Computed values

When a (11-20)-oriented film of NbN (about 9 Å thick) is calculated with DFT-LDA, the density of states within about 0.2 eV of the Fermi level is 0.577 states/eV per atom.
We ran DFT-LDA on Ta<sub>2</sub>W(100) (space group Fmmm) (8.1 Å film) and found that its density of states within about 0.2 eV of the Fermi level is 0.956 states/eV per atom.
When MnP-type NiSi (space group Pnma) is calculated with revPBE, the density of states within about 0.2 eV of the Fermi level is 0.285 states/eV per atom.
We ran GGA-PBEsol on Heusler MnCo2Si (space group Fm-3m) and found that its density of states within about 0.2 eV of the Fermi level is 0.305 states/eV per atom, its mean Fermi velocity is 5.076 10⁵ m/s, its spin polarisation near the Fermi level is 98.38 % and its largest spin moment on one atom is 2.830 μB. Experimentally, it has an ordered moment of 3.6 μB (L21, for Mn).
We ran r2SCAN meta-GGA on the (100) surface of B19 WIr (space group Pmma) (11.1 Å film) and found that its density of states within about 0.2 eV of the Fermi level is 0.688 states/eV per atom.
When Fe<sub>2</sub>PtNi<sub>9</sub>(0001) (space group P-3m1) (18.6 Å film) is calculated with PW91, the density of states within about 0.2 eV of the Fermi level is 1.115 states/eV per atom, the spin polarisation near the Fermi level is -65.86 % and the largest spin moment on one atom is 3.091 μB.
We ran GGA-PBEsol on Co<sub>4</sub>HfZrSi<sub>4</sub> (space group C2/m) and found that its density of states within about 0.2 eV of the Fermi level is 0.511 states/eV per atom.
When δ-AuSn(10-10) (7.5 Å film) is calculated with GGA-PBE (remark: doubtful), the density of states within about 0.2 eV of the Fermi level is 0.582 states/eV per atom.
When 2H-NbS2 (space group P63/mmc) is calculated with r2SCAN meta-GGA, the density of states within about 0.2 eV of the Fermi level is 0.890 states/eV per atom.
When the (110) surface of WGeSi (space group I4mm) (9.2 Å film) is calculated with DFT-LDA, the density of states within about 0.2 eV of the Fermi level is 0.601 states/eV per atom.
When ThPb (space group R-3m) is calculated with DFT-LDA, the density of states within about 0.2 eV of the Fermi level is 0.862 states/eV per atom and the mean Fermi velocity is 4.771 10⁵ m/s.
We ran DFT-LDA on a (111)-oriented film of Co (about 8 Å thick, with Ni for the outermost Co) and found that its density of states within about 0.2 eV of the Fermi level is 1.451 states/eV per atom, its spin polarisation near the Fermi level is -76.23 % and its largest spin moment on one atom is 1.666 μB.
When Li<sub>5</sub>Sn<sub>2</sub> (space group R-3m) is calculated with PBE+SOC, the density of states within about 0.2 eV of the Fermi level is 0.178 states/eV per atom.
We ran GGA-PBE on W<sub>2</sub>Mo<sub>5</sub> (space group R-3m) and found that its density of states within about 0.2 eV of the Fermi level is 0.555 states/eV per atom.
We ran GGA-PBE on HfTa<sub>2</sub>C<sub>3</sub> (space group Immm) and found that its density of states within about 0.2 eV of the Fermi level is 0.281 states/eV per atom.
We ran GGA-PBEsol on the (010) surface of TiPdSi2 (space group P21/m) (7.0 Å film) and found that its density of states within about 0.2 eV of the Fermi level is 0.594 states/eV per atom.
When a sheet of NbSe2 (space group P63/mmc) (3 layers) is calculated with PBE+D3(BJ), the density of states within about 0.2 eV of the Fermi level is 0.863 states/eV per atom.
We ran GGA-PBE on HfTiSi<sub>4</sub> (space group Amm2) and found that its density of states within about 0.2 eV of the Fermi level is 0.238 states/eV per atom.
When a (101)-oriented film of PdPt (about 11 Å thick ({111} on the underlying cubic axes), with Ni for the outermost Pd) is calculated with GGA-PBE, the density of states within about 0.2 eV of the Fermi level is 1.832 states/eV per atom, the spin polarisation near the Fermi level is -41.94 % and the largest spin moment on one atom is 0.938 μB.
We ran GGA-PBE on MnCoCuAl(110) (space group P4mm) (8.3 Å film) (remark: not the ground state) and found that its density of states within about 0.2 eV of the Fermi level is 0.574 states/eV per atom, its spin polarisation near the Fermi level is -10.12 % and its largest spin moment on one atom is 3.520 μB.
We ran r2SCAN meta-GGA on TiTaNbC<sub>3</sub>(11-20) (space group P3m1) (6.2 Å film) and found that its density of states within about 0.2 eV of the Fermi level is 0.440 states/eV per atom.
We ran DFT-LDA on Ti<sub>3</sub>Ag(0001) (space group P6<sub>3</sub>/mmc) (9.6 Å film) and found that its density of states within about 0.2 eV of the Fermi level is 1.708 states/eV per atom.
We ran vdW-DF-C09 on hexagonal close-packed Ir(10-10) (14.1 Å film) and found that its density of states within about 0.2 eV of the Fermi level is 1.298 states/eV per atom.
When TiSnTe<sub>4</sub>(110) (space group Imma) (5.7 Å film) is calculated with GGA-PBE, the density of states within about 0.2 eV of the Fermi level is 0.373 states/eV per atom.